Simulation summary

Mg3Ga (Pm-3m) | r2SCAN | unscreened plasma energy of the conduction electrons 7.82 eV | lowest plasmon energy 12.22 eV | −Re(ε)/Im(ε) at a wavelength of 633 nm 1.5 | solar absorptance αs (opaque) 19 % | T_vis of a 10 nm film 18 % | average interband ε₂ between 800 and 2500 nm 37
Cu2Pd9Zn (P4/mmm) | r2SCAN | unscreened plasma energy of the conduction electrons 5.97 eV | unscreened plasma energy (minimum over polarisation directions) 5.77 eV | −Re(ε)/Im(ε) at a wavelength of 633 nm 0.71 | solar absorptance αs (opaque) 27 % | T_vis of a 10 nm film 25 % | spectral width of the hyperbolic regime 0.00 eV
GeNb5Ru6 (Immm) | r2SCAN | unscreened plasma energy of the conduction electrons 3.12 eV | unscreened plasma energy (minimum over polarisation directions) 2.55 eV | lowest plasmon energy 23.58 eV | solar absorptance αs (opaque) 40 % | T_vis of a 10 nm film 12 % | spectral width of the hyperbolic regime 0.00 eV
Ga3Hf2Pd2 (C2/m) | r2SCAN | unscreened plasma energy of the conduction electrons 3.48 eV | unscreened plasma energy (minimum over polarisation directions) 2.68 eV | lowest plasmon energy 14.98 eV | solar absorptance αs (opaque) 43 % | T_vis of a 10 nm film 18 % | spectral width of the hyperbolic regime 0.00 eV
Er2InRu (P4/mmm) | r2SCAN | unscreened plasma energy of the conduction electrons 4.56 eV | unscreened plasma energy (minimum over polarisation directions) 4.15 eV | lowest plasmon energy 12.88 eV | solar absorptance αs (opaque) 45 % | T_vis of a 10 nm film 27 % | spectral width of the hyperbolic regime 0.00 eV
CmPt2 (Fd-3m) | r2SCAN | unscreened plasma energy of the conduction electrons 3.14 eV | unscreened plasma energy (minimum over polarisation directions) 3.01 eV | lowest plasmon energy 13.71 eV | solar absorptance αs (opaque) 42 % | T_vis of a 10 nm film 19 % | average interband ε₂ between 800 and 2500 nm 40
NiSbY2 (Amm2) | r2SCAN | unscreened plasma energy of the conduction electrons 2.80 eV | unscreened plasma energy (minimum over polarisation directions) 2.03 eV | lowest plasmon energy 14.17 eV | solar absorptance αs (opaque) 53 % | T_vis of a 10 nm film 30 % | spectral width of the hyperbolic regime 0.00 eV
Cu4La5Mg (P4/mmm) | r2SCAN | unscreened plasma energy of the conduction electrons 4.31 eV | unscreened plasma energy (minimum over polarisation directions) 3.71 eV | lowest plasmon energy 10.88 eV | −Re(ε)/Im(ε) at a wavelength of 633 nm 0.27 | solar absorptance αs (opaque) 40 % | T_vis of a 10 nm film 28 %
Mg2Sc3Zr2 (Cmmm) | r2SCAN | unscreened plasma energy of the conduction electrons 2.52 eV | unscreened plasma energy (minimum over polarisation directions) 2.14 eV | lowest plasmon energy 13.23 eV | −Re(ε)/Im(ε) at a wavelength of 633 nm 0.11 | solar absorptance αs (opaque) 41 % | T_vis of a 10 nm film 23 %
Ga2Ir2MgSc (P-3m1) | r2SCAN | unscreened plasma energy of the conduction electrons 4.48 eV | unscreened plasma energy (minimum over polarisation directions) 3.39 eV | lowest plasmon energy 18.19 eV | −Re(ε)/Im(ε) at a wavelength of 633 nm 0.17 | solar absorptance αs (opaque) 42 % | T_vis of a 10 nm film 24 %
Ca2In6Sn (P-3m1) | r2SCAN | unscreened plasma energy of the conduction electrons 4.95 eV | unscreened plasma energy (minimum over polarisation directions) 4.02 eV | lowest plasmon energy 11.32 eV | −Re(ε)/Im(ε) at a wavelength of 633 nm 0.63 | solar absorptance αs (opaque) 26 % | T_vis of a 10 nm film 19 %
Sc2MoC2 (C2/c) | r2SCAN | unscreened plasma energy of the conduction electrons 3.02 eV | unscreened plasma energy (minimum over polarisation directions) 2.69 eV | lowest plasmon energy 16.69 eV | solar absorptance αs (opaque) 52 % | T_vis of a 10 nm film 43 % | spectral width of the hyperbolic regime 0.00 eV
AuGa2Sc5 (I4/mcm) | r2SCAN | unscreened plasma energy of the conduction electrons 1.67 eV | unscreened plasma energy (minimum over polarisation directions) 1.24 eV | lowest plasmon energy 13.70 eV | −Re(ε)/Im(ε) at a wavelength of 633 nm 0.43 | solar absorptance αs (opaque) 44 % | T_vis of a 10 nm film 42 %
CHf2Sn (R-3m) | r2SCAN | unscreened plasma energy of the conduction electrons 5.34 eV | unscreened plasma energy (minimum over polarisation directions) 3.23 eV | lowest plasmon energy 18.28 eV | solar absorptance αs (opaque) 44 % | T_vis of a 10 nm film 30 % | spectral width of the hyperbolic regime 0.00 eV
La7Rh3 (P63mc) | r2SCAN | unscreened plasma energy of the conduction electrons 1.95 eV | unscreened plasma energy (minimum over polarisation directions) 1.83 eV | lowest plasmon energy 10.34 eV | −Re(ε)/Im(ε) at a wavelength of 633 nm 0.34 | solar absorptance αs (opaque) 38 % | T_vis of a 10 nm film 25 %
AgIr5Y6 (Immm) | r2SCAN | unscreened plasma energy of the conduction electrons 4.23 eV | unscreened plasma energy (minimum over polarisation directions) 3.53 eV | lowest plasmon energy 10.76 eV | −Re(ε)/Im(ε) at a wavelength of 633 nm 0.57 | solar absorptance αs (opaque) 38 % | T_vis of a 10 nm film 44 %